Simulation summary

According to r²SCAN+rVV10, a freestanding sheet of GeSb₂Se₄ in R3m, rhombohedral (layer number N = 1) has a calculated minimum vertical band gap of 0.530 eV.
According to HSE06, MgRbSb(1 0 0) in P4/nmm, tetragonal (slab thickness = 12.1 Å) has a VBM depth below vacuum of 3.77 eV.
At the HSE06 level, Al₃As₂Ga₂PSb₂ in C2, monoclinic shows a ΔE_f of -0.43 eV atom⁻¹.
At the rMS-RPBEl level, CGeSi₄Sn₂ in P4̄m2, tetragonal shows a calculated energy gap of 0.00 eV.
According to LDA, a neutral S-on-Pb antisite (site 1 of 4) in Pb4Sn3S5Se2 in Cm (42-atom cell, from the pure elements) (remark: doubtful: it includes the strain energy of another functional's geometry) has an E_f of 1.87 eV.
At the HSE06 level, AgAl(1 0 0) in P4/mmm, tetragonal (slab thickness = 12.8 Å) shows a calculated energy gap of 0.00 eV.
According to r²SCAN+SOC, CaNRh in P4/mmm, tetragonal has a density of states within about 0.2 eV of the Fermi energy of 0.396 states/eV per atom and an average v_F of 6.887 10⁵ m/s.
At the r2SCAN level, the neutral oxygen interstitial (Oᵢ) in C₄HgN₄Rb₂ in I4₁/amd, tetragonal (44-atom supercell, elemental reference states) shows an E_f of 2.64 eV.